First-principles data

At the HSE06 level, Al2CTe in I-42d, No. 122 shows a calculated E_gap of 1.40 eV.
According to HSE06, AlPd2Mg in Fm-3m, No. 225 has a calculated E_gap of 0.00 eV.
According to HSE06, Zn5LiNi in P4/mmm, No. 123 has a calculated E_gap of 0.00 eV.
According to HISS, Ba2ScO3 in Immm has a calculated E_gap of 0.00 eV.
At the vdW-DF-cx level, PtSnHfS6 in P312, No. 149 shows a calculated E_gap of 1.26 eV.
According to HSE06, K2TeCl4 in I4/mmm, No. 139 has a calculated E_gap of 2.99 eV.
At the N12-SX level, AuAsO4 in C2/c, No. 15 shows a calculated E_gap of 3.90 eV.
According to HSE06, Fe7CoN2 in I4/mmm has a calculated E_gap of 0.00 eV.
According to r²SCAN, AlAu in P63/mmc, No. 194 (on the lattice of AuSn) has a calculated E_gap of 0.00 eV. When unstrained AlAu (monoclinic B31, P21/m) is measured, the band gap is 0 eV (metallic, no gap).
At the SCAN level, CuGeP2 in I-42d, No. 122 shows a calculated E_gap of 0.00 eV.
At the SG4 level, MoV4C4 in I4/m, No. 87 shows a calculated E_gap of 0.00 eV.
At the revPBE0+SOC level, BeCuGaTe3 in Cm shows a calculated E_gap of 1.71 eV.